Q: What does r2SCAN meta-GGA give for hexagonal CaPtP (space group P-6m2)?
A: The fraction of incident solar radiation absorbed by a flat surface is 46 %, the plasmonic quality factor −ε1/ε2 at 800 nm is 0.54, the reflectance at 800 nm is 56 %, the visible light transmission (VLT) at 10 nm film thickness is 58 % and the reflectance contrast between polarisations at 800 nm is 54 points.

Task: estimate the r2SCAN+rVV10 result for rhombohedral LiIr2Zn2 (space group R-3m).
Answer: fraction of incident solar radiation absorbed by a flat surface 40 %, median-to-maximum ratio of the plasma frequencies along the three principal axes 1 and mean absorption cross section per unit volume of a small sphere in water at wavelengths from 400 to 700 nm 10.3 μm² per μm³

Q: What does r2SCAN+rVV10 give for hexagonal titanium monoxide (space group P-62m)?
A: The fraction of incident solar radiation absorbed by a flat surface is 47 %, the plasmonic quality factor −ε1/ε2 at 633 nm is 0.00, the reflectance at 633 nm is 52 %, the reflectance contrast between polarisations at 633 nm is 0 points and the visible light transmission (VLT) at 10 nm film thickness is 17 %.

Task: estimate the r2SCAN meta-GGA result for orthorhombic CaZnAl (space group Imma).
Answer: fraction of incident solar radiation absorbed by a flat surface 29 %, plasmonic quality factor −ε1/ε2 at 300 nm 0.31, reflectance at 300 nm 47 % and visible light transmission (VLT) at 10 nm film thickness 30 %